DFT results

| Crystal | System | Theory | Remark | Result |
|---|---|---|---|---|
| 2-atom W cluster adsorbed on H-passivated Si(100)-2×1, one H bonded to every dimer atom | energetically lowest form found, including reactive binding to the surface | PBEsol | the same calculation in r2SCAN+rVV10 missed its lab check; it reacts with the surface, and a lower structure may well be missing | E/atom above the bulk metal 2.78 eV; average energy per atom needed to remove all atoms of the cluster from the surface to vacuum as free atoms 6.36 eV |
| Ru_2 on α-cristobalite SiO2(101) with 4.9 F/nm² | lowest-energy structure found, unreacted with the surface | PBEsol | the same calculation in r2SCAN+rVV10 missed its lab check; rests on an intact structure that is metastable against reacting with the surface | E/atom above the bulk metal 5.46 eV; average energy per atom needed to remove all atoms of the cluster from the surface to vacuum as free atoms 2.31 eV |
| RuO2(110)-supported Co_2 cluster (bare support) | lowest-energy structure found, unreacted with the surface | r2SCAN+rVV10 | this method missed its lab check; rests on an intact structure that is metastable against reacting with the surface; the slab's magnetism may be an artefact; the reference is hcp Co, though this method puts fcc lower | E/atom above the bulk metal 1.12 eV |
| Ru_4 cluster on the clean m-HfO2(-111) surface | lowest-energy structure found, unreacted with the surface | PBEsol | the same calculation in r2SCAN+rVV10 missed its lab check | E/atom above the bulk metal 2.90 eV; average energy per atom needed to remove all atoms of the cluster from the surface to vacuum as free atoms 4.87 eV; energy to split into supported clusters of 2 and 2 atoms 2.62 eV |
| adsorbed platinum cluster of 2 atoms on clean distorted cubic TaN(100) | lowest-energy structure found, unreacted with the surface | r2SCAN+rVV10 | this method missed its lab check; rests on an intact structure that is metastable against reacting with the surface; the slab's magnetism may be an artefact; a soft, vacancy-free slab, unlike the real crystal | E/atom above the bulk metal 0.79 eV; average energy per atom needed to remove all atoms of the cluster from the surface to vacuum as free atoms 5.32 eV |
| 2-atom Pd cluster on TiN(111) terminated by a complete NH layer at the positions of the next N layer | lowest-energy structure found, unreacted with the surface | r2SCAN+rVV10 | this method missed its lab check; this method wrongly makes the bulk metal magnetic; an idealized termination; the flat form isn't level | E/atom above the bulk metal 2.67 eV |
| a 5-atom Cu cluster on β-Si3N4(10-10) with 4.5 NH2 and 4.5 NH per nm² | lowest form found, unreacted with the surface | rev-vdW-DF2 | the same calculation in r2SCAN+rVV10 missed its lab check | E/atom above the bulk metal 1.36 eV; average energy per atom needed to remove all atoms of the cluster from the surface to vacuum as free atoms 2.24 eV; energy to split into supported clusters of 3 and 2 atoms 1.05 eV |
| Ta ad-cluster of 4 atoms on a freestanding MoS2 sheet one layer thick, lacking one in 16 of its top S atoms | lowest-energy structure found, unreacted with the surface | PBEsol | the same calculation in r2SCAN+rVV10 missed its lab check; rests on an intact structure that is metastable against reacting with the surface; the flat form isn't level | E/atom above the bulk metal 2.23 eV; average energy per atom needed to remove all atoms of the cluster from the surface to vacuum as free atoms 6.71 eV |
| W_3 on clean α-MoO3(010) | lowest-energy structure found, unreacted with the surface | r2SCAN+rVV10 | this method missed its lab check; may include a change of the surface itself; an atom lies within the surface; rests on an intact structure that is metastable against reacting with the surface | E/atom above the bulk metal 1.56 eV; average energy per atom needed to remove all atoms of the cluster from the surface to vacuum as free atoms 6.80 eV |
| Co3/Ti(0001) | lowest-energy structure found, unreacted with the surface | r2SCAN+rVV10 | this method missed its lab check; the slab's magnetism may be an artefact; its magnetic state differs between methods; the reference is hcp Co, though this method puts fcc lower | E/atom above the bulk metal 0.46 eV |
| Ru_3 cluster on the clean m-ZrO2(-111) surface | lowest-energy structure found, unreacted with the surface | rev-vdW-DF2 | the same calculation in r2SCAN+rVV10 missed its lab check; the flat form isn't level | E/atom above the bulk metal 2.97 eV; average energy per atom needed to remove all atoms of the cluster from the surface to vacuum as free atoms 4.19 eV |
| monolayer WSe2 with an adsorbed Pd_3 cluster | lowest-energy structure found, unreacted with the surface | r2SCAN+rVV10 | this method missed its lab check; this method wrongly makes the bulk metal magnetic | E/atom above the bulk metal 1.96 eV |
| supported cluster of 5 palladium atoms on bare β-Mo2N(001) | lowest-energy structure found, unreacted with the surface | RPBE | the same calculation in r2SCAN+rVV10 missed its lab check; this method wrongly makes the bulk metal magnetic | E/atom above the bulk metal -0.20 eV |